First-principles data

- trigonal Br₆CsMnY (No. 149), (11-20) face, film thickness 7.0 Å: r2SCAN electron affinity (EA) 3.50 eV
- MgHfTi2C (P4/mmm), neutral Hf vacancy, 30-atom cell: LDA density of states N(E) averaged over approximately E_F ± 0.4 eV 0.783 states/eV per atom
- monoclinic Ga₅Mg (No. 12), (110) face, film thickness 14.7 Å: PBEsol surface energy per unit area 0.64 J/m²
- hexagonal Pt₂SnY (No. 194), (10-10) face, film thickness 3.9 Å: r2SCAN work function 3.84 eV
- rhombohedral B₂O₆PtSr (No. 148), Al substituting for B, 1 in every 8 substituted: MACE-MPA-0 (machine-learned potential) ΔE_sub -0.76 eV
- tetragonal Ag₄Zn₃ (No. 139): vdW-DF2 (remark: doubtful) density of states N(E) averaged over approximately E_F ± 0.4 eV 0.295 states/eV per atom
- orthorhombic ordered LaSe₀.₅S₀.₅Te₂ (No. 38), sheet, 1 ML: r²SCAN+D3(BJ) (remark: doubtful: the differences between the cells may be largely numerical noise or rounding) work function 4.97 eV
- hexagonal cadmium(II) selenide, Cu substituting for Cd, 1 in every 18 substituted: HSE06 (remark: doubtful: it includes the strain energy of another functional's geometry) ΔE_sub 2.05 eV
- monoclinic B₄CoNi₃ (No. 8): LDA (remark: doubtful: it includes the strain energy of another functional's geometry) mixing enthalpy with respect to Cmcm CoB and Cmcm NiB -3.341 meV atom⁻¹
- trigonal ordered Cs₀.₅Rb₁.₅NaAs (No. 156): PBEsol (remark: doubtful: the gap is so narrow that the bands may be inverted) electron band mass 0.10 m0
- monoclinic ordered Mg₀.₂₅Cd₀.₇₅S₀.₃₇₅Se₀.₆₂₅ (No. 8), Sb substituting for Mg (site 1 of 2), 1 in every 4 substituted: r2SCAN lattice parameter a 28.81 Å, lattice parameter b 4.274 Å, unit-cell parameter c 7.371 Å, average distance from the dopant site to its 4 nearest neighbors 2.846 Å, volume change per atom 1.835 %
- Mg6ZnIn2 (P-62m), Cu substituting for Mg (12-fold site), 1 in 18: rev-vdW-DF2 density of states N(E) averaged over approximately E_F ± 0.4 eV 0.376 states/eV per atom
- trigonal PdSi₂Y₃Zn₃ (No. 157), neutral Y vacancy, 27-atom supercell, elemental reference states: LDA (remark: doubtful: it includes the strain energy of another functional's geometry) energy of formation 4.11 eV
- trigonal BiNiTe (No. 156), (11-20) face, film thickness 8.0 Å: r²SCAN+rVV10 calculated energy gap 0.00 eV
- trigonal GaIn₂Te₃ (No. 164), neutral interstitial In, 24-atom host supercell: PBEsol density of states N(E) averaged over approximately E_F ± 0.4 eV 0.430 states/eV per atom
- tetragonal LaPb (No. 141), (001) face, film thickness 16.6 Å: PBEsol density of states N(E) averaged over approximately E_F ± 0.2 eV 0.785 states/eV per atom
- BaZn2B2O6 (P-1), Al substituting for Zn, 1 in 6: PBEsol calculated widest DOS gap near the Fermi level E_F 1.967 eV, calculated E_gap (HOMO-LUMO) 0.175 eV
- trigonal ordered Ga₀.₈₇₅Al₀.₁₂₅Te₀.₃₇₅Se₀.₆₂₅ (No. 156): rVV10 calculated E_gap (HOMO-LUMO) 0.085 eV
- CuPt-ordered InP₀.₅As₀.₅ (No. 160), (11-20) face, film thickness 6.3 Å: r2SCAN electron affinity (EA) 4.45 eV
- ilmenite-type nickel titanium oxide, La substituting for Ti, 1 in every 8 substituted: HSE06 (remark: not the ground state) calculated widest DOS gap near the Fermi level E_F 3.365 eV, calculated E_gap (HOMO-LUMO) 0.000 eV, total spin magnetic moment of the cell 15 Bohr magnetons, maximum spin magnetic moment on a single atom 1.729 Bohr magnetons
- tetragonal calcium sulphate (CaSO₄) (No. 88), neutral interstitial O, 24-atom supercell, elemental reference states: LDA (remark: doubtful: it includes the strain energy of another functional's geometry) energy of formation 1.63 eV
- ordered In₀.₂₅Ga₀.₇₅Se₀.₇₅S₀.₂₅, sheet: HSE06 calculated widest DOS gap near the Fermi level E_F 2.633 eV, calculated E_gap (HOMO-LUMO) 2.633 eV
- Sc5Ga2Te (Fmmm), Si substituting for Ga, 1 in 8: r2SCAN density of states N(E) averaged over approximately E_F ± 0.4 eV 1.081 states/eV per atom
- rhombohedral Al₂As₅BIn₂ (No. 160), (11-20) face, film thickness 8.0 Å: HSE06 electron affinity (EA) 3.83 eV
- tetragonal Ta₄W (No. 87), (100) face, film thickness 3.6 Å: LDA density of states N(E) averaged over approximately E_F ± 0.2 eV 1.253 states/eV per atom
- yttrium(III) iodide (YI₃), sheet: HSE06 lattice parameter a 7.672 Å, vertical height h between the lowest and highest atoms 3.510 Å
- HfTaC2 (R-3m), neutral Ta-on-Hf antisite, 28-atom cell: rSCAN density of states N(E) averaged over approximately E_F ± 0.4 eV 0.261 states/eV per atom
- TiNb (Pm-3m), (110) surface, 4.6 Å film: HSE06 calculated energy gap 0.00 eV
- monoclinic Cd₆SSeTe₄ (No. 8): Stillinger-Weber (force field) bulk elastic modulus 46 GPa
- double perovskite AlCa₂NbO₆, (010) face, film thickness 5.4 Å: PBEsol surface energy per unit area 1.21 J/m²
- monoclinic BiLaSe₄Tl₂ (No. 10): r2SCAN volume 31.3 Å^3/atom
- tetragonal In₆Ni (No. 123), Pb substituting for In (site 3 of 3), 1 in every 24 substituted: r²SCAN+SOC (remark: doubtful: it includes the strain energy of another functional's geometry) ΔE_sub 0.23 eV